Computed values

We ran r²SCAN on an In atom (with a share of the trapped electrons; neighbours O at 2.13, 2.23, 2.38 and 2.46 Å; nearest metal Ga at 3.14 Å; 3.99 Å from the defect) at interstitial H (charge -1; as a hydroxyl; nearest metals Zn at 2.4 Å, Ga at 2.5 Å, In at 2.6 Å, In at 2.7 Å and Zn at 3.0 Å) in non-crystalline InGaZnO₄ formed by cooling at 3 kelvin per picosecond (remark: such values missed their lab check, which had only other elements; a learned potential made the glass; it may ionize in a larger cell; metals trap two of the electrons, and in HSE06 such forms are almost never as stable as charge +1; includes a lasting rearrangement of the glass) and found that its quadrupole coupling constant C_Q of ¹¹⁵In is -222 MHz and its quadrupolar asymmetry parameter ηQ is 0.81.
When an In atom (bonded to 6 O at 2.03 to 2.35 Å) in In₂O₃ in the amorphous state (defect-free, quenched sample 4) is calculated with r2SCAN with semicore states (remark: such values missed their lab check, which had only other elements; a learned potential made the glass), the quadrupole coupling constant C_Q of ¹¹⁵In is -256 MHz.
When an In atom (bonded to 6 O at 2.11 to 2.62 Å) in amorphous In-Ga-Zn oxide (In:Ga:Zn = 2:1:1) (defect-free, quenched sample 6) is calculated with LAK on r2SCAN geometries (remark: such values missed their lab check, which had only other elements; a learned potential made the glass), the quadrupole coupling constant C_Q of ¹¹⁵In is 318 MHz.
When an In atom (bonded to 6 O; 3.93 Å from the defect) at interstitial H (charge +1; as a hydroxyl; nearest metals In at 2.6 Å, In at 2.7 Å, In at 2.7 Å, In at 2.8 Å and In at 3.0 Å) in amorphous indium-zinc oxide (5:1 In:Zn) is calculated with LAK on r2SCAN geometries (remark: such values missed their lab check, which had only other elements; a learned potential made the glass), the quadrupole coupling constant C_Q of ¹¹⁵In is 223 MHz.
When an In atom (with a share of the trapped electrons; neighbours O at 2.04, 2.21, 2.39 and 2.39 Å; H at 1.89 Å; nearest metal Ga at 2.68 Å; 1.74 Å from the defect) at an O vacancy holding one H (charge -1; as H on metal; the missing O was bonded to 3 In and 1 Ga; nearest metals Ga at 1.6 Å, In at 1.7 Å, In at 2.3 Å, In at 2.5 Å and Ga at 3.7 Å) in amorphous phase of In-Ga-Zn-O with 3:2:1 cation stoichiometry is calculated with r²SCAN (remark: such values missed their lab check, which had only other elements; a learned potential made the glass; it may ionize in a larger cell; metals trap two of the electrons, and in HSE06 such forms are almost never as stable as charge +1; the sign means little, as η is near 1), the quadrupole coupling constant C_Q of ¹¹⁵In is -225 MHz and the quadrupolar asymmetry parameter ηQ is 0.98.
We ran LAK on r2SCAN geometries on an In atom (with a share of the trapped electrons; neighbours O at 2.09, 2.18, 2.24 and 2.38 Å; nearest metal In at 2.80 Å; 2.05 Å from the defect) at an O vacancy holding one H (charge -1; as H on metal; the missing O was bonded to 3 In; nearest metals In at 2.1 Å, In at 2.1 Å, In at 2.3 Å, In at 3.5 Å and Zn at 3.5 Å) in amorphous indium-zinc oxide (1:5 In:Zn) (remark: such values missed their lab check, which had only other elements; a learned potential made the glass; it may ionize in a larger cell; metals trap two of the electrons, and in HSE06 such forms are almost never as stable as charge +1) and found that its quadrupole coupling constant C_Q of ¹¹⁵In is 384 MHz and its quadrupolar asymmetry parameter ηQ is 0.66.
We ran r²SCAN on an In atom (bonded to 6 O at 2.10 to 2.45 Å) in amorphous phase of In-Ga-Zn-O with 3:1:2 cation stoichiometry (defect-free, quenched sample 2) (remark: such values missed their lab check, which had only other elements; a learned potential made the glass) and found that its quadrupole coupling constant C_Q of ¹¹⁵In is -245 MHz and its quadrupolar asymmetry parameter ηQ is 0.37.
When an In atom (bonded to 6 O; 2.97 Å from the defect) at an O vacancy holding one H (charge -1; as H on metal; the missing O was bonded to 2 In, 1 Ga and 1 Zn; nearest metals Ga at 2.0 Å, In at 2.2 Å, In at 2.2 Å, Zn at 2.3 Å and In at 3.4 Å) in amorphous phase of In-Ga-Zn-O with 5:1:3 cation stoichiometry is calculated with r²SCAN (remark: such values missed their lab check, which had only other elements; a learned potential made the glass; it may ionize in a larger cell; metals trap two of the electrons, and in HSE06 such forms are almost never as stable as charge +1), the quadrupole coupling constant C_Q of ¹¹⁵In is 128 MHz and the quadrupolar asymmetry parameter ηQ is 0.52.
We ran HSE06 on r2SCAN geometries on an In atom (bonded to 6 O; 3.26 Å from the defect) at interstitial H (charge +1; as a hydroxyl; nearest metals Ga at 2.3 Å, Ga at 2.4 Å, Ga at 2.5 Å, In at 3.1 Å and In at 3.2 Å) in amorphous In-Ga oxide (In:Ga = 1:5) (remark: such values missed their lab check, which had only other elements; a learned potential made the glass) and found that its quadrupole coupling constant C_Q of ¹¹⁵In is 80 MHz.
We ran LAK on r2SCAN geometries on an In atom (bonded to 6 O at 2.11 to 2.28 Å) in amorphous indium-zinc oxide (2:1 In:Zn) (defect-free, quenched sample 2) (remark: such values missed their lab check, which had only other elements; a learned potential made the glass) and found that its quadrupole coupling constant C_Q of ¹¹⁵In is 66 MHz.
When an In atom (bonded to 5 O; 3.63 Å from the defect) at an O vacancy holding one H (charge -1; as H on metal; the missing O was bonded to 4 In; nearest metals In at 1.9 Å, In at 2.1 Å, In at 2.3 Å, In at 2.6 Å and Zn at 3.1 Å) in amorphous indium-zinc oxide (1:1 In:Zn) is calculated with r²SCAN (remark: such values missed their lab check, which had only other elements; a learned potential made the glass; it may ionize in a larger cell; metals trap two of the electrons, and in HSE06 such forms are almost never as stable as charge +1), the quadrupole coupling constant C_Q of ¹¹⁵In is 190 MHz and the quadrupolar asymmetry parameter ηQ is 0.53.
We ran LAK on r2SCAN geometries on an In atom (bonded to 6 O; 3.48 Å from the defect) at interstitial H (charge -1; as a hydroxyl; nearest metals Zn at 2.6 Å, In at 2.6 Å, In at 2.7 Å, Ga at 2.8 Å and Ga at 3.1 Å) in amorphous phase of In-Ga-Zn-O with 4:2:3 cation stoichiometry (remark: such values missed their lab check, which had only other elements; a learned potential made the glass; it may ionize in a larger cell; metals trap two of the electrons, and in HSE06 such forms are almost never as stable as charge +1) and found that its quadrupole coupling constant C_Q of ¹¹⁵In is -282 MHz.
We ran r2SCAN with semicore states on an In atom (bonded to 6 O at 2.06 to 2.64 Å) in amorphous phase of In-Ga-Zn-O with 2:2:1 cation stoichiometry (defect-free, quenched sample 6) (remark: such values missed their lab check, which had only other elements; a learned potential made the glass) and found that its quadrupole coupling constant C_Q of ¹¹⁵In is -165 MHz.
When an In atom (bonded to 5 O; 3.59 Å from the defect) at an O vacancy holding two H (charge +2; as one H on metal and a hydroxyl; the missing O was bonded to 1 In and 3 Zn; nearest metals Zn at 1.8 Å, In at 2.0 Å, Zn at 2.4 Å, Zn at 2.4 Å and In at 3.6 Å) in amorphous phase of In-Ga-Zn-O with 5:1:6 cation stoichiometry is calculated with r²SCAN (remark: such values missed their lab check, which had only other elements; a learned potential made the glass; includes a lasting rearrangement of the glass), the quadrupole coupling constant C_Q of ¹¹⁵In is -59 MHz and the quadrupolar asymmetry parameter ηQ is 0.58.
When an In atom (bonded to 6 O; 4.00 Å from the defect) at an O vacancy holding one H (charge -1; as H on metal; the missing O was bonded to 2 In and 1 Ga; nearest metals In at 1.8 Å, In at 2.1 Å, Ga at 2.1 Å, In at 3.7 Å and Ga at 3.7 Å) in amorphous In-Ga oxide (In:Ga = 1:1) is calculated with HSE06 on r2SCAN geometries (remark: such values missed their lab check, which had only other elements; a learned potential made the glass; metals trap two of the electrons, and in HSE06 such forms are almost never as stable as charge +1; the sign means little, as η is near 1), the quadrupole coupling constant C_Q of ¹¹⁵In is -151 MHz.
We ran HSE06 on r2SCAN geometries on an In atom (bonded to 5 O at 2.05 to 2.47 Å) in amorphous phase of In-Ga-Zn-O with 4:1:1 cation stoichiometry (defect-free, quenched sample 3) (remark: such values missed their lab check, which had only other elements; a learned potential made the glass) and found that its quadrupole coupling constant C_Q of ¹¹⁵In is -266 MHz.